A defect pair of a calcium dopant on an aluminum site and a hydrogen interstitial in alpha-Al2O3 (charge +1, C1 symmetry, atom: the defect's H, with 1 O and 1 Ca as neighbours) was studied in DFT-r2SCAN, where its bond angle θ(O-H-Ca) equals 99 deg, its d(H···O) to the closest acceptor that O–H points towards equals 1.75 Å, its O···O distance to the nearest acceptor that the O–H bond points toward equals 2.7 Å and its O-H···O angle to the nearest acceptor that the O-H bond points toward equals 161 deg.